Relaxed structures from a DFT study of interstitial Ti in Ga3AlP4 (P-43m)

They can include metastable forms and reference structures, such as a clean host or a free molecule. Learned potentials proposed many of the starting structures, and made any amorphous part.

A periodic cell (Al6Ga18P24Ti, charge +1, net moment 3 μB), relaxed in DD-RSH-CAM with forces of up to 0.13 eV/Å left:
49
Lattice="-5.4595 -5.4595 5.4595 -5.4595 5.4595 5.4595 -5.4595 0 -10.9189" pbc="T T T"
P -6.819 1.37 -6.817
Ga -8.322 -2.61 -5.598
Ga -8.192 2.743 -5.463
Al -10.904 5.447 -5.469
Al -5.482 0.014 -5.438
P -9.544 -4.114 -4.107
P -6.819 -1.379 -4.102
P -9.555 1.367 -4.1
P -4.1 1.366 -4.101
P -12.264 4.1 -4.092
Ga -10.931 -2.753 -2.761
Ga -8.168 0.011 -2.756
Ga -2.692 0.032 -2.752
Ga -10.944 2.697 -2.733
Ga -5.32 -2.608 -2.603
P -9.48 -1.442 -1.446
P -6.819 1.368 -1.374
P -4.01 -1.276 -1.283
P -12.287 1.335 -1.337
P -9.634 4.013 -1.278
Al -10.802 -0.118 -0.121
Ga -8.166 -2.757 -0.001
Al -5.477 0.031 0.02
Ga -8.174 2.698 0.028
P -12.266 -1.336 1.346
P -6.834 -1.355 1.35
P -9.582 1.336 1.358
Ti -12.301 1.381 1.383
P -4.098 1.382 1.357
P -6.816 4.095 1.356
Ga -10.913 -2.716 2.727
Ga -5.486 -2.745 2.692
Ga -8.204 -0.016 2.737
Ga -2.708 0.034 2.699
Ga -5.462 2.73 2.731
Ga -13.769 -0.141 2.853
P -4.178 -1.275 4.011
P -6.803 -4.094 4.106
P -9.557 -1.37 4.1
P -12.263 1.347 4.083
P -6.834 1.363 4.085
P -4.1 4.088 4.096
Ga -8.183 -2.728 5.453
Al -10.909 -0.013 5.452
Al -5.49 0.03 5.475
Ga -8.161 2.711 5.49
P -6.824 -1.36 6.821
P -9.557 1.35 6.82
Ga -8.202 -0.017 8.195

A periodic cell (Al6Ga18P24Ti, net moment 2 μB), relaxed in DD-RSH-CAM with forces of up to 0.13 eV/Å left:
49
Lattice="-5.4595 -5.4595 5.4595 -5.4595 5.4595 5.4595 -5.4595 0 -10.9189" pbc="T T T"
Ga -8.164 0.034 -8.211
P -6.811 1.379 -6.823
Ga -8.296 -2.593 -5.572
Ga -8.186 2.746 -5.457
Al -10.9 5.443 -5.462
Al -5.475 0.026 -5.442
P -9.542 -4.131 -4.103
P -6.816 -1.329 -4.105
P -9.562 1.377 -4.093
P -12.276 4.096 -4.099
Ga -10.918 -2.748 -2.771
Ga -8.173 0.019 -2.753
Ga -2.702 0.031 -2.757
Ga -13.653 -0.019 -2.72
Ga -10.959 2.703 -2.726
Ga -5.345 -2.591 -2.63
P -9.48 -1.434 -1.444
P -6.828 1.377 -1.366
P -4.018 -1.288 -1.291
P -12.284 1.324 -1.334
P -9.638 4.018 -1.276
Al -10.805 -0.118 -0.12
Ga -8.151 -2.752 -0.01
Al -5.479 0.03 0.01
Ga -8.186 2.704 0.04
P -12.269 -1.319 1.349
P -9.551 -4.083 1.352
P -6.821 -1.361 1.353
P -9.585 1.323 1.354
Ti -12.301 1.381 1.382
P -4.099 1.376 1.357
P -6.813 4.091 1.36
Ga -5.481 -2.758 2.699
Ga -10.921 -2.713 2.722
Ga -8.207 -0.018 2.729
Ga -5.462 2.72 2.734
Ga -13.773 -0.142 2.857
P -4.17 -1.287 4.018
P -6.807 -4.102 4.11
P -9.557 -1.376 4.098
P -12.265 1.332 4.08
P -6.832 1.355 4.086
P -4.099 4.082 4.096
Al -10.915 -0.017 5.445
Ga -8.184 -2.736 5.451
Al -5.479 0.029 5.478
Ga -8.168 2.697 5.486
P -6.821 -1.364 6.814
P -9.559 1.342 6.821

A periodic cell (Al6Ga18P24Ti, charge -1, net moment 1 μB), relaxed in DD-RSH-CAM with forces of up to 0.11 eV/Å left:
49
Lattice="-5.4595 -5.4595 5.4595 -5.4595 5.4595 5.4595 -5.4595 0 -10.9189" pbc="T T T"
P -6.813 1.376 -6.824
P -9.557 4.086 -6.818
Ga -8.3 -2.599 -5.57
Ga -8.184 2.741 -5.454
Al -10.902 5.445 -5.462
Al -5.472 0.023 -5.445
P -9.551 -4.119 -4.112
P -6.812 -1.341 -4.109
P -9.567 1.372 -4.099
P -12.271 4.098 -4.096
Ga -10.915 -2.753 -2.768
Ga -8.168 0.022 -2.76
Ga -2.697 0.028 -2.757
Ga -13.651 -0.019 -2.716
Ga -10.958 2.693 -2.722
Ga -5.348 -2.598 -2.624
P -9.477 -1.431 -1.448
P -6.823 1.372 -1.363
P -4.018 -1.284 -1.292
P -12.286 1.324 -1.327
P -9.631 4.016 -1.284
Al -10.808 -0.12 -0.115
Ga -8.156 -2.757 -0.014
Al -5.476 0.026 0.015
Ga -8.19 2.695 0.039
P -12.254 -1.337 1.334
P -9.55 -4.087 1.355
P -6.829 -1.355 1.351
P -9.593 1.325 1.355
Ti -12.311 1.374 1.392
P -4.098 1.378 1.356
P -6.814 4.091 1.358
Ga -10.923 -2.717 2.721
Ga -5.483 -2.746 2.696
Ga -8.212 -0.017 2.728
Ga -2.704 0.032 2.704
Ga -5.462 2.731 2.735
Ga -13.762 -0.138 2.848
P -4.17 -1.282 4.02
P -6.806 -4.099 4.107
P -9.563 -1.372 4.099
P -12.255 1.342 4.092
P -6.836 1.359 4.084
Ga -8.183 -2.725 5.45
Al -10.914 -0.014 5.452
Al -5.487 0.026 5.473
Ga -8.168 2.707 5.488
P -6.821 -1.361 6.819
P -9.557 1.345 6.825

A periodic cell (Al6Ga18P24Ti, charge -2), relaxed in DD-RSH-CAM:
49
Lattice="-5.4595 -5.4595 5.4595 -5.4595 5.4595 5.4595 -5.4595 0 -10.9189" pbc="T T T"
Ga -8.16 0.021 -8.206
P -6.825 1.375 -6.81
Ga -8.3 -2.661 -5.561
Al -10.937 0.011 -5.437
Al -5.484 0.008 -5.439
Ga -8.171 2.76 -5.436
P -9.592 -4.122 -4.107
P -6.81 -1.355 -4.108
P -9.555 1.369 -4.108
P -4.115 1.371 -4.095
P -12.261 4.102 -4.101
Ga -10.924 -2.764 -2.758
Ga -8.157 0.003 -2.765
Ga -2.718 0.016 -2.767
Ga -13.63 0.003 -2.706
Ga -10.931 2.693 -2.729
Ga -5.367 -2.657 -2.609
P -15.009 -1.366 -1.364
P -9.488 -1.435 -1.445
P -6.812 1.372 -1.37
P -4.031 -1.311 -1.302
P -12.234 1.321 -1.346
P -9.609 4.038 -1.302
Al -10.794 -0.073 -0.128
Ga -8.18 -2.765 -0.003
Al -5.483 0.011 0.008
Ga -8.183 2.693 0.02
P -12.246 -1.295 1.325
P -9.581 1.32 1.307
P -6.839 -1.356 1.356
Ti -12.307 1.404 1.397
P -4.1 1.365 1.356
P -6.808 4.088 1.361
Ga -10.944 -2.697 2.708
Ga -5.486 -2.741 2.695
Ga -8.221 0.011 2.712
Ga -5.458 2.729 2.741
Ga -13.761 -0.061 2.852
P -4.155 -1.306 4.037
P -6.824 -4.106 4.087
P -9.562 -1.361 4.092
P -12.27 1.342 4.147
P -6.829 1.352 4.097
Ga -8.19 -2.725 5.443
Al -10.91 -0.007 5.46
Ga -8.163 2.711 5.497
P -6.831 -1.367 6.821
P -9.551 1.345 6.833
Al -10.908 -0.003 10.903

A periodic cell (Al6Ga18P24Ti, charge -2, net moment 2 μB), relaxed in DD-RSH-CAM:
49
Lattice="-5.4595 -5.4595 5.4595 -5.4595 5.4595 5.4595 -5.4595 0 -10.9189" pbc="T T T"
P -6.812 1.368 -6.818
Ga -8.316 -2.615 -5.586
Ga -8.187 2.737 -5.457
Al -5.473 0.012 -5.446
P -9.546 -4.128 -4.117
P -6.81 -1.36 -4.112
P -9.56 1.36 -4.101
P -4.102 1.365 -4.105
P -12.257 4.1 -4.093
Ga -10.916 -2.765 -2.769
Ga -8.168 0.007 -2.758
Ga -2.692 0.031 -2.752
Ga -13.657 -0.02 -2.719
Ga -10.948 2.677 -2.719
Ga -5.332 -2.611 -2.606
P -9.488 -1.445 -1.444
P -6.823 1.36 -1.365
P -4.024 -1.258 -1.285
P -12.288 1.326 -1.324
P -9.63 3.999 -1.28
Al -10.803 -0.111 -0.12
Ga -8.164 -2.772 -0.019
Al -5.473 0.032 0.031
Ga -8.186 2.682 0.037
P -6.835 -1.36 1.344
P -12.261 -1.337 1.341
P -9.592 1.326 1.358
Ti -12.305 1.367 1.389
P -4.095 1.391 1.359
P -6.815 4.101 1.352
Ga -10.923 -2.723 2.724
Ga -5.473 -2.716 2.698
Ga -8.206 -0.021 2.73
Ga -2.705 0.032 2.693
Ga -5.467 2.745 2.734
Ga -13.778 -0.124 2.865
P -4.168 -1.255 4.023
P -6.798 -4.086 4.099
P -9.558 -1.369 4.097
P -12.25 1.335 4.086
P -6.844 1.369 4.088
P -4.102 4.089 4.097
Ga -8.181 -2.711 5.448
Al -5.449 5.442 5.443
Al -10.899 -0.018 5.455
Al -5.498 0.031 5.467
Ga -8.171 2.738 5.487
P -6.821 -1.357 6.82
P -9.556 1.356 6.822

A periodic cell (Al6Ga18P24Ti, charge +1, net moment 3 μB), relaxed in HSE06:
49
Lattice="-5.4595 -5.4595 5.4595 -5.4595 5.4595 5.4595 -5.4595 0 -10.9189" pbc="T T T"
Ga -8.158 0.027 -8.204
P -9.484 -1.294 -6.755
P -6.806 1.375 -6.824
P -9.544 4.084 -6.822
Al -5.457 -0.019 -5.475
Ga -8.18 2.731 -5.465
Al -10.896 5.437 -5.458
Ga -8.165 -2.742 -5.429
Al -10.933 0.03 -5.441
P -9.551 -4.099 -4.092
P -6.809 -1.366 -4.08
P -4.103 1.344 -4.109
P -9.553 1.385 -4.1
Ga -10.941 -2.736 -2.765
Ga -8.172 0.032 -2.758
Ga -5.472 2.712 -2.755
Ga -10.924 2.727 -2.731
Ga -2.842 -0.126 -2.614
P -9.618 -1.292 -1.438
P -12.301 1.371 -1.374
P -6.822 1.369 -1.363
P -9.565 4.083 -1.371
P -4.154 -1.436 -1.295
Ga -8.312 -2.619 -0.125
Al -10.946 0.028 0.006
Al -5.467 0.019 0.013
Ga -8.197 2.741 -0.011
Ti -6.846 -4.074 1.387
P -12.281 -1.362 1.36
P -6.816 -1.362 1.355
P -9.552 1.367 1.36
P -4.091 1.369 1.365
P -6.812 4.109 1.351
Ga -13.665 -0.024 2.733
Ga -8.175 0.01 2.708
Ga -10.934 2.699 2.729
Ga -5.449 2.742 2.733
Ga -5.332 -2.617 2.848
P -9.495 -1.428 4.022
P -6.798 -4.115 4.101
P -12.291 1.338 4.107
P -6.824 1.368 4.084
Al -10.815 -0.109 5.349
Ga -8.175 -2.752 5.452
Ga -8.174 2.703 5.484
P -6.838 -1.363 6.803
P -9.569 1.338 6.82
P -6.823 4.093 6.824
Ga -8.197 -0.019 8.196

A periodic cell (Al6Ga18P24Ti, charge +3, atomic moments summing to 0.7 μB), relaxed in r2SCAN:
49
Lattice="-5.4595 -5.4595 5.4595 -5.4595 5.4595 5.4595 -5.4595 0 -10.9189" pbc="T T T"
P -6.809 -1.347 -9.555
Ga -8.176 0.167 -8.186
P -9.544 -1.358 -6.81
P -6.788 1.377 -6.788
P -9.555 4.041 -6.8
Al -10.963 0.027 -5.408
Al -5.445 -0.015 -5.442
Ga -8.151 2.726 -5.435
Ga -8.175 -2.754 -5.282
P -12.258 -1.418 -4.102
P -6.796 -1.36 -4.06
P -9.503 1.321 -4.105
P -4.093 1.358 -4.095
P -9.56 -4.133 -4.041
Ga -2.744 -0.011 -2.751
Ga -10.9 -2.737 -2.698
Ga -13.635 -0.16 -2.722
Ga -8.155 -0.012 -2.689
Ti -13.63 2.721 -2.726
Ga -10.738 2.701 -2.717
Ga -5.445 2.714 -2.725
P -6.819 -4.089 -1.355
P -9.534 -1.376 -1.367
P -4.106 -1.359 -1.383
P -6.802 1.364 -1.354
P -12.259 1.347 -1.326
P -9.518 4.096 -1.33
Ga -8.196 -2.753 0.004
Al -16.307 0.031 -0.04
Al -5.457 -0.012 0.001
Ga -8.16 2.707 0.013
Al -10.831 -0.066 0.069
P -6.841 -1.363 1.348
P -4.113 1.378 1.348
P -12.271 -1.368 1.379
P -9.538 1.373 1.376
P -6.823 4.086 1.388
Ga -5.622 -2.757 2.732
Ga -8.205 -0.023 2.722
Ga -10.912 2.706 2.739
Ga -5.462 2.722 2.72
Ga -13.614 -0.022 2.755
P -6.856 -4.137 4.124
P -9.545 -1.369 4.102
P -6.804 1.325 4.063
Ga -8.183 2.712 5.301
Al -10.983 -0.066 5.412
Ga -8.205 -2.735 5.456
P -9.562 1.349 6.815
